Simulation summary

- N on O's site near the interface of amorphous HfO2 on amorphous InGaZn4O7, 0.7 Å into the amorphous HfO2 from interface 2, at a site bonded to 3 Hf: HSE06 (remark: one site in one model; a metastable level; this method missed its lab check; includes rebonding) vertical CTL (0 → -1) referenced to the VBM of a-InGaZn4O7 3.33 eV, lattice relaxation energy following the vertical 0 → -1 transition 1.23 eV, vertical CTL (-1 → 0) referenced to the VBM of a-InGaZn4O7 0.73 eV, lattice relaxation energy following the vertical -1 → 0 transition 1.37 eV, ΔQ (0/-1) 8.7 amu^½ Å